Simulation summary

Within PBEsol, beta-FeSO4 is found to have a largest spin moment on one atom of 3.594 μB. In the lab, FeSO4 (CrVO4 type, Cmcm) shows an ordered moment of 4.1 μB (for Fe).
MnS (space group R-3m) was studied in WC+U, where its largest spin moment on one atom equals 4.427 μB. In experiments on MnS (α, Fm-3m), the ordered moment is 5 μB (for Mn, 4.2 K).
Cu4GaAsO8 (space group I-4m2) was studied in HSEsol, where its largest spin moment on one atom equals 0.728 μB.
Within HSE03, a nanosheet of CoNiBr4 is found to have a largest spin moment on one atom of 2.615 μB.
SrCuVF7 (space group C2) was studied in r2SCAN, where its largest spin moment on one atom equals 1.800 μB.
Within r2SCAN, Ag4Cu3FeF12 (space group P-1) is found to have a largest spin moment on one atom of 4.240 μB.
V2WCo9 (space group R3m) was studied in PBE, where its largest spin moment on one atom equals 0.000 μB.
Ta2Fe2O6F (space group Imma) was studied in r2SCAN, where its largest spin moment on one atom equals 3.660 μB.
Li3Mn2Si (space group Fd-3m) was studied in PBE, where its largest spin moment on one atom equals 2.810 μB.
NaNi2 (space group Fd-3m) was studied in r2SCAN (remark: doubtful), where its largest spin moment on one atom equals 0.746 μB, its Poisson's ratio (Hill average) equals 0.264, its longitudinal speed of sound in a polycrystal equals 5.092 km/s, its transverse speed of sound in a polycrystal equals 2.883 km/s and its elastic Debye temperature equals 396.0 K.
Ca2Mn7F18 (space group P-1) was studied in PBE+U, where its largest spin moment on one atom equals 4.680 μB.
MnRh2In5 (space group P-1) was studied in PBE, where its largest spin moment on one atom equals 3.460 μB.
Within PBE, Sr3FeSn2Sb (space group Cmce) is found to have a largest spin moment on one atom of 2.480 μB.
Within r2SCAN, KCdFeF6 (space group Imma) is found to have a largest spin moment on one atom of 4.260 μB.
TiCo (space group Pm-3m) was studied in PBEsol (remark: not the ground state), where its largest spin moment on one atom equals 0.750 μB.
YGdO3 (space group P3m1) was studied in HSE03, where its largest spin moment on one atom equals 6.842 μB.
Within vdW-DF-cx, TaVSe5 (space group I4mm) (remark: doubtful) is found to have a largest spin moment on one atom of 0.431 μB.
Within r2SCAN, CuFeV4O12 (space group C2) is found to have a largest spin moment on one atom of 4.070 μB.
Within PBE+U, CaFeBO4 (space group Ccc2) is found to have a largest spin moment on one atom of 4.180 μB.
A nanosheet of MnPS3 (same cell size and shape as MnPSe3) was studied in PBEsol, where its largest spin moment on one atom equals 4.201 μB.
MnZnS2 (space group P-3m1) was studied in PBE (remark: not the ground state), where its largest spin moment on one atom equals 4.289 μB.
Within r2SCAN, Lu2Mn2O5 (space group Pbam) is found to have a largest spin moment on one atom of 4.420 μB.
Within r2SCAN, rock-salt NiO (+1.6% biaxial strain parallel to (110), zero out-of-plane strain) (remark: not the ground state) is found to have a largest spin moment on one atom of 1.698 μB. Experimentally, unstrained NiO (Fm-3m) has an ordered moment of 1.77 μB (for Ni).
Sr3Mn2WO9 (space group P63mc) was studied in r2SCAN, where its largest spin moment on one atom equals 4.190 μB.
Within PBE, EuPbHfTiO6 (space group F-43m) is found to have a largest spin moment on one atom of 6.565 μB.
Mn6Ni4Zn3 (space group I-43m) was studied in PBE, where its largest spin moment on one atom equals 3.430 μB.
Within PBE+U, Cs4Mg3MnF12 (space group R-3m) is found to have a largest spin moment on one atom of 4.690 μB.
Within PBE+U, ilmenite-type MnSnO3 (space group R-3) is found to have a largest spin moment on one atom of 4.605 μB.
GdScO3 (space group Pmm2) was studied in PBE, where its largest spin moment on one atom equals 6.757 μB.
CoNiO2 (space group C2/m) was studied in PBE, where its largest spin moment on one atom equals 2.306 μB.
FeOCl (space group P2/c) was studied in HSE03, where its largest spin moment on one atom equals 3.875 μB.
Within PBE+U, Fe3NiO6 (space group Pc) is found to have a largest spin moment on one atom of 4.220 μB.